Calculated properties

Q: What does Tsu-Esaki tunnelling with the PBEsol/HSE06 barrier and PBEsol band mass give for TiN/HfO2 (2.1 nm)/SiO2 (0.5 nm) gate stack with 1 N in the oxygen plane, 4 Hf in the contact plane and 2 vacancies in the second plane?
A: The log₁₀ of the leakage current density through the gate stack is -1.87 A/cm².